DFT results

With HSE06, we obtain for FeTeMoO6 (space group No. 18) (remark: not the ground state) a theoretical band gap of 1.97 eV.
With PET-OMAD-S (machine-learned potential), we obtain for TiMo2Si2C5 (space group No. 156) a bulk modulus of 210 GPa.
Calculations on Sc4BSb2 (space group I4/mmm) with N12 yield a lowest optical phonon at the zone centre (negative if imaginary) of 90.95 cm⁻¹.
With HSE06, we obtain for GdCu2P2 (space group I4/mmm) a density of states within about 0.2 eV of the Fermi level of 0.241 states/eV per atom, a spin polarisation near the Fermi level of 3.61 % and a largest spin moment on one atom of 6.907 μB.
Calculations on Sr2ScTaO6 (space group No. 123) with PBEsol yield a theoretical smallest direct gap of 1.396 eV.
With HSE06+D3(BJ), we obtain for SiH3BrClF (space group Pnma) (remark: doubtful: it includes the strain energy of another functional's geometry) a formation energy of -0.61 eV per atom.
With PBEsol, we obtain for InP3N4 (space group Cm) a mean distance from the P site to its 3 nearest neighbours of 1.706 Å.
With PBEsol, we obtain for Co3NiGa2 (space group P-3m1) a density of states within about 0.2 eV of the Fermi level of 0.879 states/eV per atom, a spin polarisation near the Fermi level of -42.03 % and a largest spin moment on one atom of 0.577 μB.
With SevenNet-0 (machine-learned potential), we obtain for Sc2IrAgAl4 (space group No. 38) a volume of 17.6 Å³ per atom.
With HSE06, we obtain for K2HgSiTe4 (space group No. 121) (under uniaxial strain of +0.75% in the [001] direction) a lattice constant a of 8.653 Å, a lattice constant c of 7.326 Å, a density of 4.948 g/cm³, a mean distance to the nearest neighbour of 2.847 Å, a shortest distance from K to its first shell of neighbours of 3.602 Å and a longest distance from K to its first shell of neighbours of 3.856 Å.
Calculations on FeZn3O4 (space group No. 38) (moments aligned ↑↑↓) with HSE06 yield a magnetic moment of 0.17 μB per atom.
With HSE06, we obtain for NpNi2 (space group Fd-3m) a theoretical band gap of 0.00 eV.
With PET-OMat-S (machine-learned potential), we obtain for CrFeB2 (space group No. 63) an elastic Debye temperature of 815.3 K.
With PET-OMat-S (machine-learned potential), we obtain for TiCrNi6 (space group No. 25) a volume of 11.3 Å³ per atom.
With PBEsol, we obtain for SnGePb4 (space group No. 8) (at a pressure of 2 GPa) a density of states within about 0.2 eV of the Fermi level of 0.200 states/eV per atom.
With SevenNet-l3i5 (machine-learned potential), we obtain for BeHg4Se3Te2 (space group No. 44) (remark: without LO-TO splitting) a highest zone-center phonon of 409 cm⁻¹.
With HSE06, we obtain for AgFe2SbTe4 (space group No. 39) (+2.4% equibiaxial strain in (001)) (remark: doubtful) a theoretical smallest direct gap of 0.455 eV.
Calculations on Pd3Al (space group No. 65) (at the lattice parameters of Ni3Al) with PBEsol yield a theoretical band gap of 0.00 eV.
Calculations on Ti4TaC5 (space group No. 87) with HSE06 yield a theoretical band gap of 0.00 eV.
Calculations on B5P2AsSb2 (space group No. 44) with PET-OMAD-S (machine-learned potential) yield a formation energy of 0.06 eV per atom.
Calculations on SnTe2 (space group Pa-3) with BLYP (remark: doubtful) yield a density of states within about 0.4 eV of the Fermi level of 0.529 states/eV per atom.
Calculations on WTi2O6 (space group C2) with MACE-MPA-0 (machine-learned potential) (remark: doubtful: it relaxed to a cell whose proportions differ from the given one's by over 8%) yield a volume of 21.0 Å³ per atom.
Calculations on LiCoFeO3 (space group No. 5) with PBEsol (remark: doubtful: it relaxed to a cell whose proportions differ from the given one's by over 8%) yield a volume of 8.5 Å³ per atom.
With PET-OMat-S (machine-learned potential), we obtain for Zr3Pd2Ni2Bi2As2 (space group No. 6) a bulk modulus of 102 GPa.
Calculations on Lu2ScAlO6 (space group C2/m) with PBEsol yield an electron effective mass of 0.55 electron masses.
With LDA, we obtain for Ta9S8 (space group P1) a density of states within about 0.4 eV of the Fermi level of 0.415 states/eV per atom.
Calculations on Zr3Ta5N8 (space group Amm2) with PBEsol (remark: without LO-TO splitting) yield a highest zone-center phonon of 671 cm⁻¹.
Calculations on Hf2IrRhCo2Ga2 (space group No. 115) with BEEF-vdW yield a volume of 15.0 Å³ per atom.
With HSE06, we obtain for InGaP2 (space group No. 156) a formation energy of -0.37 eV per atom.
Calculations on BaLaPd2P2 (space group P-3m1) (-3.6% biaxial strain in the (0001) plane) with SG4 yield a volume of 20.9 Å³ per atom.
With r2SCAN, we obtain for La2PdPtGe2N2 (space group No. 115) a formation energy of -1.08 eV per atom.
With PBEsol, we obtain for rock-salt RbF (space group Fm-3m) (-2% uniaxial strain along [110]) a density of 3.965 g/cm³, a mean distance to the nearest neighbour of 2.791 Å, a shortest distance from F to its first shell of neighbours of 2.791 Å, a longest distance from F to its first shell of neighbours of 2.809 Å and a mean transverse strain of 0.649 %. When unstrained RbF (NaCl structure, Fm-3m) is measured, the density is 3.8665 g/cm³.